Computed values

PBE0-D3(BJ)//ωB97X-D3(BJ) run on gas-phase dissociative electron attachment e⁻ + AlEtCl2 → AlCl2⁻ + C2H5 (remark: not checked against measurements) finished: thermochemical threshold at 0 K = 0.95 eV
CCSD(T)//ωB97X-D3(BJ) run on gas-phase electron-impact dissociative ionization e + B2(OH)4 → HOBB(OH)2⁺ + OH + 2e, parent molecule: tetrahydroxydiboron (remark: not checked against measurements; a structure keeps a stray imaginary mode) finished: thermochemical threshold at 0 K = 12.48 eV
PBE0-D3(BJ)//ωB97X-D3(BJ) run on electron-induced dipolar dissociation of gaseous RuOF3 into O⁻ and RuF3⁺ (remark: not checked against measurements; a ground state's spin is unsure) finished: thermochemical threshold at 0 K = 13.06 eV
PBE0-D3(BJ)//ωB97X-D3(BJ) run on gas-phase dissociative ionization e⁻ + Sn(OH)(Me-amd) → Sn(OH) + Me-amd⁺ (rearranged) + 2 e⁻, Me-amd: N,N'-dimethylacetamidinato (remark: not checked against measurements) finished: thermochemical threshold at 0 K = 11.60 eV
PBE0-D3(BJ)//ωB97X-D3(BJ) run on the gas-phase dissociative electron attachment e⁻ + GaH2Ph → GaHPh⁻ + H (remark: not checked against measurements) finished: thermochemical threshold at 0 K = 2.06 eV
B2GP-PLYP-D3(BJ)//ωB97X-D3(BJ) run on gas-phase ion-pair formation e⁻ + ZnMe(CF3) → ZnMe⁺ + CF3⁻ + e⁻ (remark: not checked against measurements) finished: thermochemical threshold at 0 K = 8.72 eV
ωB97M-V//ωB97X-D3(BJ) run on gas-phase ion-pair formation e⁻ + Ge(CH2Ph)Cl3 → Ge(CH2Ph)Cl2⁺ + Cl⁻ + e⁻ (remark: not checked against measurements) finished: thermochemical threshold at 0 K = 7.71 eV
PBE0-D3(BJ)//ωB97X-D3(BJ) run on Mg(NH2)⁻ formation through loss of neutral NH2 in DEA to gaseous Mg(NH2)2 (remark: not checked against measurements) finished: thermochemical threshold at 0 K = 2.39 eV
B2GP-PLYP-D3(BJ)//ωB97X-D3(BJ) run on gas-phase dissociative electron attachment e⁻ + Ga(MeCp)Me2 → GaMe2⁻ + MeCp (remark: not checked against measurements) finished: thermochemical threshold at 0 K = 2.07 eV
B2GP-PLYP-D3(BJ)//ωB97X-D3(BJ) run on gas-phase DEA reaction SiClBr3 + e⁻ → SiClBr2 + Br⁻ (remark: not checked against measurements) finished: thermochemical threshold at 0 K = 0.53 eV
r2SCAN-D4//ωB97X-D3(BJ) run on gas-phase ion-pair formation e⁻ + SiH3Ph → SiH2Ph⁺ + H⁻ + e⁻ (remark: not checked against measurements) finished: thermochemical threshold at 0 K = 9.84 eV
CCSD(T)//ωB97X-D3(BJ) run on the gas-phase dissociative electron attachment e⁻ + PH2(NEt2) → PH(NEt2) + H⁻ (remark: not checked against measurements) finished: thermochemical threshold at 0 K = 2.38 eV
PBE0-D3(BJ)//ωB97X-D3(BJ) run on reaction BH(CO)(g) + e⁻ → B(CO)⁺(g) + H(g) + 2e⁻ (remark: not checked against measurements) finished: thermochemical threshold at 0 K = 13.55 eV
CCSD(T)//ωB97X-D3(BJ) run on the gas-phase dissociative electron attachment e⁻ + TaMeCl3 → TaMeCl2 + Cl⁻ (remark: not checked against measurements; a ground state's spin is unsure) finished: thermochemical threshold at 0 K = 1.06 eV
PBE0-D3(BJ)//ωB97X-D3(BJ) run on the gas-phase ion-pair formation e⁻ + CuH(vtms) → CuH⁻ + SiMe3(vinyl)⁺ + e⁻, vtms: vinyltrimethylsilane (remark: not checked against measurements) finished: thermochemical threshold at 0 K = 9.70 eV
r2SCAN-D4//ωB97X-D3(BJ) run on the gas-phase dissociative ionization e⁻ + SiHClBr → SiHCl + Br⁺ + 2 e⁻ (remark: not checked against measurements) finished: thermochemical threshold at 0 K = 14.84 eV
B2GP-PLYP-D3(BJ)//ωB97X-D3(BJ) run on reaction HfFCl(g) + e⁻ → HfF⁺(g) + Cl(g) + 2e⁻ (remark: not checked against measurements) finished: thermochemical threshold at 0 K = 12.21 eV
r2SCAN-D4//ωB97X-D3(BJ) run on gas-phase dissociative ionization e⁻ + SiI(NMe2)2 → Si(NMe2)2⁺ + I + 2 e⁻ (remark: not checked against measurements) finished: thermochemical threshold at 0 K = 9.01 eV
PBE0-D3(BJ)//ωB97X-D3(BJ) run on the gas-phase dissociative ionization e⁻ + MoMe(CO)3 → MoMe(CO)2⁺ + CO + 2 e⁻ (remark: not checked against measurements) finished: thermochemical threshold at 0 K = 9.04 eV
ωB97M-V//ωB97X-D3(BJ) run on gas-phase ion-pair formation e⁻ + Hf(OMe)4 → Hf(OMe)3⁺ + OCH3⁻ + e⁻ (remark: not checked against measurements) finished: thermochemical threshold at 0 K = 9.56 eV
CCSD(T)//ωB97X-D3(BJ) run on gas-phase dissociative electron attachment e⁻ + SnMe2(NH2) → SnMe2⁻ + NH2 (remark: not checked against measurements) finished: thermochemical threshold at 0 K = 1.32 eV
PBE0-D3(BJ)//ωB97X-D3(BJ) run on the gas-phase dissociative electron attachment e⁻ + IrMeCl3 → IrMeCl2⁻ + Cl (remark: not checked against measurements) finished: thermochemical threshold at 0 K = -0.19 eV
r2SCAN-D4//ωB97X-D3(BJ) run on the gas-phase dissociative ionization e⁻ + WCl4Br → WCl3Br + Cl⁺ + 2 e⁻ (remark: not checked against measurements) finished: thermochemical threshold at 0 K = 15.93 eV
PBE0-D3(BJ)//ωB97X-D3(BJ) run on electron-induced dipolar dissociation of gaseous AsH2Br into H⁻ and AsHBr⁺ (remark: not checked against measurements) finished: thermochemical threshold at 0 K = 11.06 eV